Computed values

formula & system & theory & remark & adsorption energy before reaction (negative if bound) [eV] & reaction energy ΔE, separated reactants → separated products [eV] & energy of the adsorbed products relative to the separated reactants, before desorption [eV] & energy required to desorb the gaseous product [eV] \\
\hline
α-cristobalite SiO2(101) surface with a single-silanol density of 4.9 nm⁻² & reaction O-Mn(C5H5)* + H2O → O-Mn(OH)* + CpH (co-reactant's ligand exchange; following O-H* + MnCp2 → O-Mn(C5H5)* + CpH; the grafted Mn is bonded to one O and one OH of the surface), cell cross-section 1.63 nm² parallel to the surface & ωB97M-V//r2SCAN+rVV10 & not checked against measurements; the reference surface isn't in its lowest form; the reference surface relaxed to a lower form & -0.75 & 0.20 & -0.52 & 0.72 \\